DFT results

Al7GaP2As6 [Imm2] was studied in DFT (PBE) (remark: doubtful: it includes the strain energy of another functional's geometry), where its alloy formation enthalpy from the Amm2 parent compounds Ga4PAs3 and Al4PAs3 equals 2.945 meV per atom.